diamond cubic silicon, complex formed by a Si vacancy and a H interstitial, q = 0, S = 1/2, approximate Cs symmetry
functional: DD-PBE0 on HSE06 geometries
net unpaired spin on all hydrogen atoms combined: 0.05 electrons
net unpaired spin on all silicon atoms combined: 0.95 electrons

α-quartz SiO2 (P3221), vacancy of O next to interstitial H, charge 0, spin 1/2, about C1 symmetry
functional: PBEsol on HSE06 geometries
remark: this charge is never the stable one
net unpaired spin on all hydrogen atoms combined: 0.00 electrons
net unpaired spin on all oxygen atoms combined: 0.38 electrons
net unpaired spin on all silicon atoms combined: 0.62 electrons

MgO (magnesium oxide) (Fm-3m), complex formed by the Mg vacancy and a H interstitial, spin-1/2 center with net charge 0 and nearly C4v symmetry
functional: DD-PBE0 on HSE06 geometries
remark: HSE06, which gave the structure, may spread the hole too far
net unpaired spin on all hydrogen atoms combined: 0.00 electrons
net unpaired spin on all magnesium atoms combined: -0.01 electrons
net unpaired spin on all oxygen atoms combined: 1.01 electrons

rutile titanium dioxide, complex formed by a H interstitial and a H interstitial, spin-1 center in the 0 charge state, symmetry close to C1
functional: r2SCAN on HSE06 geometries
net unpaired spin on all hydrogen atoms combined: 0.00 electrons
net unpaired spin on all oxygen atoms combined: 0.02 electrons
net unpaired spin on all titanium atoms combined: 1.98 electrons

monoclinic zirconia, complex formed by a N dopant on an O site and a H interstitial, q = +1, S = 1/2, 3-fold coordinated O site with a mean Zr–O distance of 2.09 Å, approximate C1 symmetry
functional: r2SCAN on HSE06 geometries
remark: this charge is never the stable one
net unpaired spin on all hydrogen atoms combined: 0.04 electrons
net unpaired spin on all nitrogen atoms combined: 0.72 electrons
net unpaired spin on all oxygen atoms combined: 0.24 electrons
net unpaired spin on all zirconium atoms combined: -0.01 electrons

sinoite (disilicon dinitride oxide), complex formed by the Si vacancy and a H interstitial, spin-1/2 center with charge -2 and roughly C1 symmetry
functional: DD-PBE0 on HSE06 geometries
net unpaired spin on all hydrogen atoms combined: 0.00 electrons
net unpaired spin on all nitrogen atoms combined: 0.96 electrons
net unpaired spin on all oxygen atoms combined: 0.01 electrons
net unpaired spin on all silicon atoms combined: 0.03 electrons

β-silicon nitride, complex formed by Si on the N site and a H interstitial, q = -1, S = 1/2, 3-fold coordinated N site with a mean Si–N distance of 1.74 Å, approximate C1 symmetry
functional: PBEsol on HSE06 geometries
remark: this charge is never the stable one
net unpaired spin on all hydrogen atoms combined: 0.20 electrons
net unpaired spin on all nitrogen atoms combined: 0.23 electrons
net unpaired spin on all silicon atoms combined: 0.56 electrons

monoclinic hafnium oxide, complex formed by a H interstitial and a N interstitial, spin-1/2 center with charge +1 and roughly C1 symmetry
functional: PBEsol on HSE06 geometries
remark: this charge is never the stable one
net unpaired spin on all hydrogen atoms combined: 0.04 electrons
net unpaired spin on all hafnium atoms combined: 0.01 electrons
net unpaired spin on all nitrogen atoms combined: 0.55 electrons
net unpaired spin on all oxygen atoms combined: 0.40 electrons

wurtzite zinc oxide, complex formed by a N dopant on an O site and a H interstitial, q = +1, S = 1/2, approximate Cs symmetry
functional: r2SCAN on HSE06 geometries
net unpaired spin on all hydrogen atoms combined: 0.04 electrons
net unpaired spin on all nitrogen atoms combined: 0.62 electrons
net unpaired spin on all oxygen atoms combined: 0.24 electrons
net unpaired spin on all zinc atoms combined: 0.10 electrons

hafnon (hafnium silicate), complex formed by the O vacancy and a H interstitial, q = 0, S = 1/2, approximate Cs symmetry
functional: r2SCAN on HSE06 geometries
remark: this charge is never the stable one
net unpaired spin on all hydrogen atoms combined: 0.20 electrons
net unpaired spin on all hafnium atoms combined: 0.51 electrons
net unpaired spin on all oxygen atoms combined: 0.20 electrons
net unpaired spin on all silicon atoms combined: 0.08 electrons

ordered Hf0.5Zr0.5O2 (Pc), complex formed by a H interstitial and the O self-interstitial, polar orthorhombic phase, alternating Hf/Zr (001) layers, charge state 0, S = 1/2, approximately C1 symmetry
functional: r2SCAN on HSE06 geometries
remark: this charge is never the stable one
net unpaired spin on all hydrogen atoms combined: 0.00 electrons
net unpaired spin on all hafnium atoms combined: -0.01 electrons
net unpaired spin on all oxygen atoms combined: 1.02 electrons
net unpaired spin on all zirconium atoms combined: -0.01 electrons

rutile tin dioxide, complex formed by the Sn vacancy and a H interstitial, spin-1/2 center with charge -2 and roughly C1 symmetry
functional: DD-PBE0 on HSE06 geometries
net unpaired spin on all hydrogen atoms combined: 0.00 electrons
net unpaired spin on all oxygen atoms combined: 1.01 electrons
net unpaired spin on all tin atoms combined: -0.01 electrons

A-type lanthanum oxide, complex formed by a H interstitial and the O self-interstitial, q = 0, S = 1/2, approximate Cs symmetry
functional: r2SCAN on HSE06 geometries
remark: this charge is never the stable one
net unpaired spin on all hydrogen atoms combined: 0.01 electrons
net unpaired spin on all lanthanum atoms combined: 0.02 electrons
net unpaired spin on all oxygen atoms combined: 0.96 electrons

bixbyite indium oxide (Ia-3), complex formed by a Zn dopant on an In site and a H interstitial, q = +1, S = 1/2, 6-fold coordinated In site with a mean O–In distance of 2.19 Å, approximate C1 symmetry
functional: r2SCAN on HSE06 geometries
net unpaired spin on all hydrogen atoms combined: 0.00 electrons
net unpaired spin on all indium atoms combined: -0.03 electrons
net unpaired spin on all oxygen atoms combined: 1.01 electrons
net unpaired spin on all zinc atoms combined: 0.01 electrons